Computed values

formula  symmetry  method  result
Sr3LaNi2O8  Amm2, #38  r2SCAN+U  formation energy -2.44 eV/atom
C6H12O14P2Zn  P-1, #2  r2SCAN with spin–orbit coupling  valence spin splitting 0.00 meV; valence spin splitting coefficient α 0.00 eV Å; conduction spin splitting 0.00 meV; conduction spin splitting coefficient α 0.00 eV Å